DFT results

Within HSE06, ThSiTe (#139) is found to have a computed bandgap energy of 0.00 eV.
KThReN4 (#11) was studied in r2SCAN, where its average volume per atom equals 20.7 Å^3/atom.